crystal & space group & experiment & theory & remark & ΔE_f [eV atom⁻¹] \\
\hline
trigonal ordered Sc0.25In0.25Al0.5N & P3m1, trigonal & - & PET-OMAD-S (machine-learned potential) & - & -1.1 \\
rutile VO2 & P42/mnm & formation enthalpy = -713 kJ/mol (tetragonal) & r2SCAN & doubtful: it includes the strain energy of another functional's geometry & -2.6 \\